Computed values

When Pb substituting for Li in Cs2LiTlCl6 in Fm-3m (1 in 4) is calculated with DFT-HSE06 (remark: doubtful), the calculated largest energy gap near the Fermi level is 2.294 eV.
When tetragonal LiBrF4 in I-4 is calculated with DFT (LDA), the calculated largest energy gap near the Fermi level is 3.187 eV and the calculated E_LUMO − E_HOMO is 3.187 eV.
We ran DFT-PBEsol on tetragonal Mg5Au3 in I4/mcm and found that its cell volume per atom is 18.6 Å³ per atom.
When the (110) surface plane of orthorhombic Ni2VP3 in Pmc21 (9.0 Å thin film) is calculated with DFT-PBEsol, the workfunction is 5.23 eV.
When a (10-11)-cut slab of MgZr2 (thickness ~14 Å, In replacing the outermost Mg atoms) is calculated with DFT-r2SCAN, the electronic density of states near the Fermi level (within about 0.2 eV) is 0.992 states/eV per atom.
When tetragonal Cd2SnSiAs4 in I-42m is calculated with HSE12s, the electronic density of states near the Fermi level (within about 0.4 eV) is 0.066 states/eV per atom.
We ran DFT-PBEsol on In_W in a sheet of WMoSSe3 (1/6 substitution) (remark: doubtful) and found that its calculated largest energy gap near the Fermi level is 0.666 eV and its calculated E_LUMO − E_HOMO is 0.029 eV.
When L21 ScAu2Al is calculated with DFT-r2SCAN, the electronic density of states near the Fermi level (within about 0.2 eV) is 0.426 states/eV per atom and the ⟨vF⟩ is 7.380 10⁵ m/s.
We ran BLYP on a neutral Ba vacancy in BaMgS2O8 in R-3 (48-atom cell) and found that its calculated largest energy gap near the Fermi level is 6.338 eV and its calculated E_LUMO − E_HOMO is 0.000 eV.
We ran DFT (LDA) on Ag7AuAlGeSb in Cm (remark: doubtful: it includes the strain energy of another functional's geometry) and found that its formation energy is 0.02 eV/atom.
When Zn_Pd (next to 1 In, 6 Pd and 7 Ti) in trigonal Ti2Pd3In in P-3m1 (1/18 substitution) is calculated with DFT-r2SCAN, the ΔE_sub is 0.37 eV.
We ran DFT-r2SCAN on a (001)-cut slab of Au5Zn2Ga2 (~10 Å thick, indexed on the ordered crystal's axes, outermost Au replaced by Cu) and found that its workfunction is 4.25 eV.
When the (111) surface of L12 Pt3In in Pm-3m (6.9 Å film) is calculated with DFT-PBEsol, the calculated E_gap is 0.00 eV. Experimentally, bulk Pt3In (Cu3Au type, Pm-3m) has a band gap of 0 eV (a metal, no gap).
We ran DFT-PBEsol on AlB2PAs2 in Imm2 and found that its cell volume per atom is 15.6 Å³ per atom.
We ran DFT-r2SCAN on tetragonal MoIr3Al2 in P4/mmm and found that its electronic density of states near the Fermi level (within about 0.2 eV) is 0.252 states/eV per atom.
We ran PBEsol+D3 on Sb_Te in a sheet of Li2TeI6 (1/7 substitution) and found that its valence band maximum below the vacuum level is 6.09 eV.
When cubic Ba3BiO in Pm-3m is calculated with r2SCAN+SOC (remark: doubtful), the electronic density of states near the Fermi level (within about 0.4 eV) is 0.590 states/eV per atom.
When Hf3TaSe4Te4 in Cm is calculated with rev-vdW-DF2, the electronic density of states near the Fermi level (within about 0.4 eV) is 0.363 states/eV per atom.
When Ni_Al in monoclinic Ga3AlSb4 in Pm (1/4 substitution) is calculated with DFT-r2SCAN, the ΔE_sub is 1.48 eV.
When monoclinic BiTe2 in C2/m is calculated with HISS, the calculated E_gap is 0.89 eV.
We ran DFT-HSE06 on monoclinic Cs3NaAu2As2 in Pm and found that its formation energy is -0.50 eV/atom.
We ran DFT-r2SCAN on trigonal Mo2VSe2Te4 in P3m1 (remark: doubtful: the moment doesn't fit the electron count, so bands are partly filled on this k-mesh) and found that its highest spin moment of any atom is 1.266 Bohr magnetons.
We ran DFT-HSE06 on the (010) surface plane of orthorhombic Y2Te3 in Fddd (12.1 Å thin film) and found that its surface formation energy is 0.36 J m-2.
We ran DFT-HSE06 on the (100) surface plane of tetragonal LaRhNiSi2 in P4/nmm (6.1 Å thin film) and found that its workfunction is 3.81 eV.
We ran EAM (force field) on the (001) surface plane of monoclinic Co5Ni2 in C2/m (16.2 Å thin film) and found that its surface formation energy is 3.12 J m-2.
When Mn_Au in tetragonal Co2AuS4 in I41/amd (1/4 substitution) is calculated with DFT-PBEsol (remark: doubtful: it relaxed to a cell whose proportions differ from the given one's by over 8%), the electronic density of states near the Fermi level (within about 0.4 eV) is 0.416 states/eV per atom, the spin polarization near the Fermi level is 10.62 %, the cell spin magnetic moment is 3.37 Bohr magnetons and the highest spin moment of any atom is 3.155 Bohr magnetons.
When C_N (next to 1 Ti and 5 Zr) in tetragonal Zr3TiN4 in I4/mmm (1/16 substitution) is calculated with DFT-HSE06, the ΔE_sub is 1.32 eV.
When Pt_As^0 (site 3 of 3) in tetragonal La2MnPt3As4 in P-4m2 (cell size N_atoms = 30) is calculated with DFT-PBEsol (remark: not the ground state), the electronic density of states near the Fermi level (within about 0.4 eV) is 0.502 states/eV per atom, the spin polarization near the Fermi level is -14.71 %, the cell spin magnetic moment is 10.68 Bohr magnetons and the highest spin moment of any atom is 3.399 Bohr magnetons.
We ran DFT-r2SCAN on Cr_W in rhombohedral Ti3W3Al2 in R32 (1/12 substitution) and found that its electronic density of states near the Fermi level (within about 0.4 eV) is 0.985 states/eV per atom.
When V_Au^0 (site 1 of 5) in tetragonal Au12Ag3Zn in P4/mmm (cell size N_atoms = 32) is calculated with r2SCAN+SOC, the electronic density of states near the Fermi level (within about 0.4 eV) is 0.287 states/eV per atom.
We ran DFT-HSE06 on hexagonal Sr3PdAl3Ge2 in P-62m and found that its bulk modulus is 57 GPa.
We ran DFT-PBEsol on orthorhombic SnSi3CGe3 in Amm2 and found that its cell volume per atom is 18.4 Å³ per atom.